First-principles data

Crystal & Symmetry & Functional & Result \\
\hline
trigonal SSe$_{2}$Sr$_{3}$ & P$\bar{3}$m1, No. 164 & PBEsol & elastic constant C13 32.57 GPa; elastic constant C33 78.33 GPa; elastic constant C44 39.53 GPa; Poisson's ratio (Hill average) 0.235; longitudinal speed of sound in a polycrystal 4.511 km/s; transverse speed of sound in a polycrystal 2.656 km/s \\
TaCuZn2 & P4mm & PBEsol & elastic constant C13 119.3 GPa; elastic constant C33 168.6 GPa; elastic constant C44 105.5 GPa; Poisson's ratio (Hill average) 0.305; longitudinal speed of sound in a polycrystal 4.562 km/s; transverse speed of sound in a polycrystal 2.416 km/s \\
trigonal CdSe$_{2}$TeZn$_{2}$ & P3m1, No. 156 & PBEsol & elastic constant C13 34.97 GPa; elastic constant C33 99.01 GPa; elastic constant C44 18.13 GPa; Poisson's ratio (Hill average) 0.326; longitudinal speed of sound in a polycrystal 3.843 km/s; transverse speed of sound in a polycrystal 1.953 km/s \\
PdSnSe2 & R-3m & PBEsol & elastic constant C13 71.24 GPa; elastic constant C33 100.9 GPa; elastic constant C44 50.09 GPa; Poisson's ratio (Hill average) 0.339; longitudinal speed of sound in a polycrystal 4.042 km/s; transverse speed of sound in a polycrystal 1.996 km/s \\
RaSb2O6 & P-31m & PBEsol & elastic constant C13 48.66 GPa; elastic constant C33 104.8 GPa; elastic constant C44 33.44 GPa; Poisson's ratio (Hill average) 0.307; longitudinal speed of sound in a polycrystal 4.745 km/s; transverse speed of sound in a polycrystal 2.503 km/s \\
tetragonal RuTaZr & I4mm, No. 107 & PBEsol & elastic constant C13 142.6 GPa; elastic constant C33 269.8 GPa; elastic constant C44 99.77 GPa; Poisson's ratio (Hill average) 0.298; longitudinal speed of sound in a polycrystal 5.200 km/s; transverse speed of sound in a polycrystal 2.789 km/s \\
FeCo3Ga4 & P4/mmm & PBEsol & elastic constant C13 154.8 GPa; elastic constant C33 292.3 GPa; elastic constant C44 125.7 GPa; largest spin moment on one atom 0.238 μB; Poisson's ratio (Hill average) 0.295 \\
Co5Pd3 & I4/mmm & PBEsol & elastic constant C13 164.9 GPa; elastic constant C33 305.6 GPa; elastic constant C44 142.9 GPa; largest spin moment on one atom 1.850 μB; Poisson's ratio (Hill average) 0.286 \\
tetragonal BaCoSi & P4/nmm, No. 129 & PBEsol & elastic constant C13 13.89 GPa; elastic constant C33 26.04 GPa; elastic constant C44 6.01 GPa; largest spin moment on one atom 0.024 μB; Poisson's ratio (Hill average) 0.252 \\
Y3MoO6 & R-3 & PBEsol & elastic constant C13 136.0 GPa; elastic constant C33 176.4 GPa; elastic constant C44 53.69 GPa; largest spin moment on one atom 1.861 μB; Poisson's ratio (Hill average) 0.353 \\
hexagonal Ni$_{13}$Ti$_{3}$ & P$\bar{6}$m2, No. 187 & PBEsol & elastic constant C13 131.5 GPa; elastic constant C33 394.8 GPa; elastic constant C44 78.82 GPa; largest spin moment on one atom 0.632 μB; Poisson's ratio (Hill average) 0.311 \\
InAlSe3 & R3m & rVV10 & elastic constant C13 16.62 GPa; elastic constant C33 45.54 GPa; elastic constant C44 8.15 GPa; Poisson's ratio (Hill average) 0.304 \\
rhombohedral Cl$_{6}$IrLi$_{2}$ & R$\bar{3}$, No. 148 & rVV10 & elastic constant C13 10.74 GPa; elastic constant C33 31.67 GPa; elastic constant C44 7.10 GPa; largest spin moment on one atom 0.522 μB; Poisson's ratio (Hill average) 0.282 \\
Mn4Co5Ni & P4/mmm & PBEsol & elastic constant C13 152.1 GPa; elastic constant C33 222.1 GPa; elastic constant C44 141.9 GPa; largest spin moment on one atom 2.712 μB; Poisson's ratio (Hill average) 0.292 \\
trigonal Ga$_{2}$MnNi$_{3}$ & P$\bar{3}$m1, No. 164 & PBEsol & elastic constant C13 97.43 GPa; elastic constant C33 332.1 GPa; elastic constant C44 47.47 GPa; largest spin moment on one atom 3.271 μB; Poisson's ratio (Hill average) 0.368; longitudinal speed of sound in a polycrystal 5.301 km/s \\
hexagonal Mn$_{4}$N$_{3}$Zn & P6$_{3}$/mmc, No. 194 & PBEsol & elastic constant C13 139.0 GPa; elastic constant C33 358.4 GPa; elastic constant C44 110.0 GPa; largest spin moment on one atom 2.251 μB; Poisson's ratio (Hill average) 0.273 \\
tetragonal CaS$_{2}$Y & P4/mmm, No. 123 & PBEsol & elastic constant C13 21.58 GPa; elastic constant C33 201.5 GPa; elastic constant C44 37.56 GPa; Poisson's ratio (Hill average) 0.236; longitudinal speed of sound in a polycrystal 6.346 km/s; transverse speed of sound in a polycrystal 3.729 km/s \\
tetragonal Pd$_{2}$SnTi & I4/mmm, No. 139 & PBEsol & elastic constant C13 161.7 GPa; elastic constant C33 195.0 GPa; elastic constant C44 70.67 GPa; Poisson's ratio (Hill average) 0.426; longitudinal speed of sound in a polycrystal 4.540 km/s; transverse speed of sound in a polycrystal 1.633 km/s \\
tetragonal Co$_{8}$Sn & I4/mmm, No. 139 & PBEsol & elastic constant C13 161.6 GPa; elastic constant C33 293.0 GPa; elastic constant C44 127.4 GPa; largest spin moment on one atom 1.476 μB; Poisson's ratio (Hill average) 0.304; longitudinal speed of sound in a polycrystal 5.843 km/s \\
tetragonal Co$_{2}$Fe$_{5}$NiPd$_{2}$ & P4/mmm, No. 123 & r2SCAN & elastic constant C13 153.9 GPa; elastic constant C33 261.4 GPa; elastic constant C44 100.3 GPa; largest spin moment on one atom 3.222 μB; Poisson's ratio (Hill average) 0.311 \\
rhombohedral N$_{2}$TaY & R$\bar{3}$m, No. 166 & PBEsol & elastic constant C13 179.9 GPa; elastic constant C33 431.2 GPa; elastic constant C44 191.0 GPa; Poisson's ratio (Hill average) 0.254; longitudinal speed of sound in a polycrystal 6.647 km/s; transverse speed of sound in a polycrystal 3.815 km/s \\
tetragonal EuFSbZn & P4/nmm, No. 129 & PBEsol & elastic constant C13 41.24 GPa; elastic constant C33 59.43 GPa; elastic constant C44 19.02 GPa; largest spin moment on one atom 6.740 μB; Poisson's ratio (Hill average) 0.331; longitudinal speed of sound in a polycrystal 3.325 km/s \\
FePt2Ni2 & R3m & PBEsol & elastic constant C13 146.6 GPa; elastic constant C33 401.9 GPa; elastic constant C44 81.68 GPa; largest spin moment on one atom 2.806 μB; Poisson's ratio (Hill average) 0.311; longitudinal speed of sound in a polycrystal 5.093 km/s \\
trigonal Co$_{2}$Cu$_{4}$NiPt & P3m1, No. 156 & PBEsol & elastic constant C13 117.5 GPa; elastic constant C33 326.7 GPa; elastic constant C44 53.16 GPa; largest spin moment on one atom 1.671 μB; Poisson's ratio (Hill average) 0.331; longitudinal speed of sound in a polycrystal 5.245 km/s \\
tetragonal PdV & P4/mmm, No. 123 & PBEsol & elastic constant C13 154.3 GPa; elastic constant C33 358.4 GPa; elastic constant C44 137.9 GPa; Poisson's ratio (Hill average) 0.291; longitudinal speed of sound in a polycrystal 6.178 km/s; transverse speed of sound in a polycrystal 3.354 km/s \\
tetragonal Al$_{2}$SiZr & I4/mmm, No. 139 & PBEsol & elastic constant C13 47.42 GPa; elastic constant C33 218.6 GPa; elastic constant C44 72.59 GPa; Poisson's ratio (Hill average) 0.222; longitudinal speed of sound in a polycrystal 7.213 km/s; transverse speed of sound in a polycrystal 4.314 km/s \\
rhombohedral ordered Mg$_{0.4}$Cd$_{0.6}$Se$_{0.2}$Te$_{0.8}$ & R3m, No. 160 & PBEsol & elastic constant C13 28.64 GPa; elastic constant C33 65.73 GPa; elastic constant C44 11.54 GPa; Poisson's ratio (Hill average) 0.354; longitudinal speed of sound in a polycrystal 3.434 km/s; transverse speed of sound in a polycrystal 1.632 km/s \\
tetragonal AuCa$_{2}$Sr & P4mm, No. 99 & PBEsol & elastic constant C13 18.18 GPa; elastic constant C33 33.64 GPa; elastic constant C44 14.73 GPa; Poisson's ratio (Hill average) 0.289; longitudinal speed of sound in a polycrystal 3.081 km/s; transverse speed of sound in a polycrystal 1.678 km/s \\
trigonal ordered Ga$_{0.625}$Al$_{0.375}$Te$_{0.125}$Se$_{0.875}$ & P3m1, No. 156 & rVV10 & elastic constant C13 11.88 GPa; elastic constant C33 37.47 GPa; elastic constant C44 8.46 GPa; Poisson's ratio (Hill average) 0.265 \\
rhombohedral Ga$_{4}$HgP$_{4}$Se & R3m, No. 160 & PBEsol & elastic constant C13 42.02 GPa; elastic constant C33 166.4 GPa; elastic constant C44 32.49 GPa; Poisson's ratio (Hill average) 0.277; longitudinal speed of sound in a polycrystal 4.983 km/s; transverse speed of sound in a polycrystal 2.767 km/s \\
trigonal C$_{4}$Hf$_{2}$SiZr & P3m1, No. 156 & PBEsol & elastic constant C13 129.6 GPa; elastic constant C33 215.0 GPa; elastic constant C44 45.97 GPa; Poisson's ratio (Hill average) 0.359; longitudinal speed of sound in a polycrystal 5.523 km/s; transverse speed of sound in a polycrystal 2.590 km/s \\
tetragonal AlMgNi$_{2}$ & P4/mmm, No. 123 & PBEsol & elastic constant C13 109.7 GPa; elastic constant C33 136.6 GPa; elastic constant C44 99.13 GPa; Poisson's ratio (Hill average) 0.308; longitudinal speed of sound in a polycrystal 5.926 km/s; transverse speed of sound in a polycrystal 3.119 km/s \\